Computed values

aqueous [Zn(H2PO4)(H2O)5]⁺, octahedral, singlet, ligand bound by 1 phosphoryl O, protonated at phosphoryl O ×2; ligand, in any protonation state: phosphate
functional: ωB97M-V/SMD//B3LYP-D4 with no outer waters
Wiberg bond order from Zn to the ligand's phosphoryl O: 0.14
lowest Wiberg bond order from Zn to water: 0.10
highest Wiberg bond order from Zn to water: 0.11

[Zn(C2H4O7P2)(H2O)3]2- in aqueous media, distorted trigonal bipyramidal, singlet, ligand bound by 2 phosphoryl O, protonated at alcohol O; ligand, in any protonation state: 1-hydroxyethane-1,1-diphosphonate
functional: ωB97M-V/SMD//B3LYP-D4 with no outer waters
Wiberg bond order from Zn to the ligand's phosphoryl O: 0.16
lowest Wiberg bond order from Zn to water: 0.11
highest Wiberg bond order from Zn to water: 0.13